According to PET-OMAD-S (machine-learned potential), Pt4In3Tl [Fmmm] (remark: doubtful: it relaxed to a cell whose proportions differ from the given one's by over 8%) has a shear modulus (VRH average) of 22.77 GPa, a Hill-averaged Young's modulus of 64.74 GPa, a ν_VRH of 0.422, a polycrystalline longitudinal sound velocity of 3.297 km/s, a polycrystalline shear wave velocity of 1.212 km/s and a θD from elastic constants of 156.9 K. At the r²SCAN level, Ca6SnSiNF [F-43m] shows a shear modulus (VRH average) of 45.02 GPa, a Hill-averaged Young's modulus of 105.1 GPa, a single-crystal elastic constant C11 of 111.1 GPa, a single-crystal elastic constant C12 of 23.54 GPa and a single-crystal elastic constant C44 of 45.85 GPa. At the MACE-MPA-0 (machine-learned potential) level, Ba4Sr6PdRh [Pmmm] shows a shear modulus (VRH average) of 7.83 GPa, a Hill-averaged Young's modulus of 19.93 GPa, a ν_VRH of 0.273, a polycrystalline longitudinal sound velocity of 2.636 km/s, a polycrystalline shear wave velocity of 1.473 km/s and a θD from elastic constants of 133.2 K. At the PET-OMat-S (machine-learned potential) level, InAl5PSb5 [P3m1] (on the lattice of InGa5PSb5) shows a shear modulus (VRH average) of 26.24 GPa, a Hill-averaged Young's modulus of 66.76 GPa, a single-crystal elastic constant C11 of 86.27 GPa, a single-crystal elastic constant C12 of 30.85 GPa, a single-crystal elastic constant C13 of 26.47 GPa and a single-crystal elastic constant C33 of 99.85 GPa. According to SevenNet-l3i5 (machine-learned potential), Ta7Cr [R-3m] has a shear modulus (VRH average) of 29.01 GPa, a Hill-averaged Young's modulus of 83.02 GPa, a single-crystal elastic constant C11 of 230.9 GPa, a single-crystal elastic constant C12 of 169.7 GPa, a single-crystal elastic constant C13 of 190.5 GPa and a single-crystal elastic constant C33 of 246.0 GPa. At the EAM (force field) level, ZrTi2Mo [P4/mmm] (remark: doubtful: it relaxed to a cell whose proportions differ from the given one's by over 8%) shows a shear modulus (VRH average) of 52.45 GPa, a Hill-averaged Young's modulus of 140.5 GPa, a single-crystal elastic constant C11 of 173.0 GPa, a single-crystal elastic constant C12 of 133.6 GPa, a single-crystal elastic constant C13 of 128.0 GPa and a single-crystal elastic constant C33 of 190.4 GPa. At the PET-OMat-S (machine-learned potential) level, CoPt3Fe12 [P4/mmm] shows a shear modulus (VRH average) of 55.99 GPa, a Hill-averaged Young's modulus of 151.0 GPa, a single-crystal elastic constant C11 of 265.0 GPa, a single-crystal elastic constant C12 of 71.55 GPa, a single-crystal elastic constant C13 of 158.6 GPa and a single-crystal elastic constant C33 of 187.2 GPa. At the PET-OMat-S (machine-learned potential) level, Lu2Co3NiSi4 [Ibam] (ordered Ibam structure with 50% unlike-atom pairs) shows a shear modulus (VRH average) of 83.35 GPa, a Hill-averaged Young's modulus of 210.1 GPa, a highest phonon frequency at q = 0 for the cell used in the calculation of 434.1 cm^-1, an energy relative to the ordered C222 structure of 0.658 meV per atom, a ν_VRH of 0.260 and a polycrystalline longitudinal sound velocity of 5.629 km/s. According to PET-OMat-S (machine-learned potential), YSc2AlN4 [Cm] has a shear modulus (VRH average) of 113.4 GPa, a Hill-averaged Young's modulus of 277.5 GPa, a ν_VRH of 0.224, a polycrystalline longitudinal sound velocity of 8.294 km/s, a polycrystalline shear wave velocity of 4.949 km/s and a θD from elastic constants of 717.6 K. At the MACE-MPA-0 (machine-learned potential) level, Y4PSe2S [P2/m] shows a shear modulus (VRH average) of 45.42 GPa, a Hill-averaged Young's modulus of 113.7 GPa, a ν_VRH of 0.252, a polycrystalline longitudinal sound velocity of 5.146 km/s, a polycrystalline shear wave velocity of 2.963 km/s and a θD from elastic constants of 343.8 K. According to EAM (force field), Fe3Co4Pt3 [P3m1] has a shear modulus (VRH average) of 49.86 GPa, a Hill-averaged Young's modulus of 136.9 GPa, a single-crystal elastic constant C11 of 245.9 GPa, a single-crystal elastic constant C12 of 171.4 GPa, a single-crystal elastic constant C13 of 127.4 GPa and a single-crystal elastic constant C33 of 276.7 GPa. At the MEAM (force field) level, Ti5Ni3 [P4/mmm] shows a shear modulus (VRH average) of 58.07 GPa, a Hill-averaged Young's modulus of 151.8 GPa, a single-crystal elastic constant C11 of 197.3 GPa, a single-crystal elastic constant C12 of 89.01 GPa, a single-crystal elastic constant C13 of 110.4 GPa and a single-crystal elastic constant C33 of 165.9 GPa. At the EAM (force field) level, MgZrAu [P4/nmm] shows a shear modulus (VRH average) of 16.93 GPa, a Hill-averaged Young's modulus of 47.10 GPa, a single-crystal elastic constant C11 of 77.43 GPa, a single-crystal elastic constant C12 of 75.39 GPa, a single-crystal elastic constant C13 of 68.26 GPa and a single-crystal elastic constant C33 of 72.76 GPa. At the HSE level, ZrPdGe [Pnma] shows a shear modulus (VRH average) of 87.63 GPa, a Hill-averaged Young's modulus of 222.8 GPa, a ν_VRH of 0.271, a polycrystalline longitudinal sound velocity of 5.637 km/s, a polycrystalline shear wave velocity of 3.158 km/s and a θD from elastic constants of 406.8 K. According to Stillinger-Weber (force field), Hg5Zn2Se3Te4 [R3m] has a shear modulus (VRH average) of 17.62 GPa, a Hill-averaged Young's modulus of 47.20 GPa, a single-crystal elastic constant C11 of 74.13 GPa, a single-crystal elastic constant C12 of 37.22 GPa, a single-crystal elastic constant C13 of 34.96 GPa and a single-crystal elastic constant C33 of 77.96 GPa. At the MACE-MPA-0 (machine-learned potential) level, LiLaNiSi [F-43m] (remark: doubtful: the cell is unstable against strain in DFT) shows a shear modulus (VRH average) of 22.13 GPa, a Hill-averaged Young's modulus of 61.28 GPa, a single-crystal elastic constant C11 of 152.3 GPa, a single-crystal elastic constant C12 of 56.40 GPa, a single-crystal elastic constant C44 of 12.41 GPa and a ν_VRH of 0.384.